With r2SCAN+rVV10//rev-vdW-DF2, we obtain for Al(N(CH₃)₂)3 adspecies on the (111) surface of Al/Sc-terminated Al₃Sc (remark: the same calculation in rev-vdW-DF2 missed its lab check on binding energies) a ΔG of adsorption at 200 °C and a pressure of 10 Pa, harmonic adsorbate model of -0.68 eV, a ΔG of adsorption at 300 °C and a pressure of 10 Pa, harmonic adsorbate model of -0.38 eV and a ΔG of adsorption at 400 °C and a pressure of 10 Pa, harmonic adsorbate model of -0.09 eV. With rev-vdW-DF2//r2SCAN+rVV10, we obtain for the reaction La* + 3 F* + 2 pyridine(g) → La vacancy + LaF3(py)2(g) (py = pyridine) at a top La atom (originally bonded to 9 F) on LaF3(0001) (1.33 nm² cell) (remark: not checked against measurements) a net reaction energy per atom removed of 3.47 eV. With scalar-relativistic r2SCAN, we obtain for a single gas-phase pair of neutral Fe and Mo atoms (lowest-lying state found, unrestricted orbitals) a ⟨S^2⟩ at 0.6 Å separation of 6.01, a ⟨S^2⟩ at 0.7 Å separation of 2.08, a ⟨S^2⟩ at 0.8 Å separation of 2.12, a ⟨S^2⟩ at 0.9 Å separation of 2.18, a ⟨S^2⟩ at 1 Å separation of 2.03 and a ⟨S^2⟩ at 1.1 Å separation of 1.29. With DFT (LDA), we obtain for wurtzite AlN alloyed with Gd at 33.3% of the cation sites ((0001) film, equibiaxial strain +1%, one SQS realization, cell contents Al₃₂Gd₁₆N₄₈) (remark: the same calculation in r2SCAN+rVV10 missed its lab check) an in-plane optical dielectric constant (perpendicular to c) of 5.91 and an optical dielectric constant along the c-axis of 5.95.